{"compound": "amorphous InZnO_x (In/Zn = 1/2)", "system": "O atom (neighbours Zn at 2.03 Å (which has 5 O), In at 2.15 Å (6 O), Zn at 2.17 Å (5 O), In at 2.20 Å (5 O); 2.46 Å from the defect) at interstitial H (charge 0; as H on metal; nearest metals Zn at 2.2 Å, In at 2.5 Å, In at 2.6 Å, In at 2.9 Å and Zn at 3.0 Å)", "method": "HSE06 on r2SCAN geometries", "remark": "a learned potential made the glass; the structure isn't a minimum in HSE06; this form is never the stable one in HSE06", "spin-up minus spin-down s-electron count in the atomic PAW sphere [electrons]": 0.002, "p component of the local spin magnetization in the PAW sphere [electrons]": 0.068}
{"compound": "amorphous In-Ga-Zn oxide (In:Ga:Zn = 5:1:6)", "system": "Ga atom (neighbours O at 1.80, 1.82 and 1.86 Å; nearest metal Zn at 2.91 Å; 1.6 Å from the defect) with the most spin in its sphere at an O vacancy (charge +1; the missing O was bonded to 1 In, 1 Ga and 2 Zn; nearest metals Ga at 1.6 Å, In at 2.1 Å, Zn at 2.2 Å, Zn at 2.9 Å and Zn at 2.9 Å)", "method": "HSE06 on r2SCAN geometries", "remark": "a learned potential made the glass; it may ionize in a larger cell; this form is never the stable one in HSE06", "spin-up minus spin-down s-electron count in the atomic PAW sphere [electrons]": 0.041, "p component of the local spin magnetization in the PAW sphere [electrons]": 0.073, "net spin of d character in the atom's projector augmented-wave sphere [electrons]": 0.015}
{"compound": "amorphous oxide with a metal composition of In:Ga:Zn = 1:4:1", "system": "O atom (neighbours Ga at 1.85 Å (which has 5 O), Ga at 2.03 Å (4 O), Zn at 2.04 Å (5 O), In at 2.15 Å (6 O); 2.8 Å from the defect) at an O vacancy (charge +1; the missing O was bonded to 2 Ga; nearest metals Ga at 1.9 Å, Ga at 2.4 Å, Zn at 2.7 Å, Ga at 2.9 Å and Zn at 3.0 Å)", "method": "LAK on r2SCAN geometries", "remark": "a learned potential made the glass; this form is never the stable one in HSE06", "spin-up minus spin-down s-electron count in the atomic PAW sphere [electrons]": 0.008, "p component of the local spin magnetization in the PAW sphere [electrons]": 0.049}
{"compound": "amorphous Ga-Zn oxide (Ga:Zn = 1:2)", "system": "Zn atom (neighbours O at 1.90, 1.90, 1.98 and 2.22 Å; nearest metal Ga at 2.84 Å; 4.76 Å from the defect) at an O vacancy (charge +1; the missing O was bonded to 1 Ga and 2 Zn; nearest metals Ga at 1.7 Å, Zn at 2.0 Å, Zn at 2.3 Å, Ga at 3.2 Å and Ga at 3.5 Å)", "method": "DFT (r2SCAN)", "remark": "a learned potential made the glass; this form is never the stable one in HSE06", "spin-up minus spin-down s-electron count in the atomic PAW sphere [electrons]": 0.004, "p component of the local spin magnetization in the PAW sphere [electrons]": 0.004, "net spin of d character in the atom's projector augmented-wave sphere [electrons]": 0.004}